Simulation summary

## BaAgPO4 (I-4, tetragonal)
GGA-PBEsol results
k at 193 nm: 0.696

## Hf3Mn3Ru4Ir2 (P4/mmm)
SevenNet-l3i5 (machine-learned potential) results
isotropic shear modulus μ (Hill approximation): 51.59 GPa
E_VRH: 141.7 GPa
elastic modulus C11: 282.2 GPa
elastic modulus C12: 105.7 GPa
elastic modulus C13: 161.4 GPa
elastic modulus C33: 251.6 GPa

## Ta3Fe5 (R32, rhombohedral)
GGA-PBEsol results
V/N: 13 Å³ per atom

## Kr (Fm-3m)
HSE06+BSE results
binding energy of the lowest Q = 0 exciton: 2.047 eV
lowest bright exciton energy: 6.600 eV
photon energy at which the absorption coefficient reaches 10 μm⁻¹: 6.369 eV
optical reflectance for 589 nm light: 3.656 %
refractive index at a wavelength of 589 nm: 1.473
experiment: Kr (solid, Fm-3m): exciton binding energy 1.5 eV (Frenkel exciton ground state), refractive index 1.346 (at 546.1 nm, solid at the triple point)

## Ba4SbBr5 (C2/m)
GGA-PBEsol results
remark: without LO-TO splitting
maximum zone-center phonon frequency (no LO-TO splitting): 122 cm⁻¹

## Hf2SnV2Te10 (P-3m1, trigonal)
r²SCAN results
electronic density of states near the Fermi level (within about 0.4 eV): 0.496 states/eV per atom
spin polarization near EF: 46.83 %
maximum site-projected spin moment: 1.728 μ_B

## V2Pt2Se5Te3 (P3m1, trigonal), spins antiparallel between neighbouring (0001) planes
LDA results
calculated band-gap energy: 0.0 eV

## C27H20OS2 (P-1)
rVV10 results
remark: doubtful
directional harmonic mean hole mass ⟨1/mh*⟩⁻¹: 4.664 m_e

## ordered PbS0.75Te0.25 (C2/m, monoclinic), uniaxial strain ∥ [100]: +1.5%, transverse dimensions constant
r²SCAN results
conduction-band effective mass: 0.17 m_e

## C16H10HgN4S4 (C2, monoclinic), -2.4% biaxial (001) strain at constant perpendicular cell length
HSE06+D3 results
calculated direct band gap: 3.495 eV

## Cr3Co7 (C2/m, monoclinic), keeping the Cr3Ir7 lattice
GGA-PBEsol results
remark: doubtful
total magnetic moment per atom: 0.5 μB/atom

## wolframite InTaO4, +1% (010) biaxial strain
mBJ results
calculated direct band gap: 5.278 eV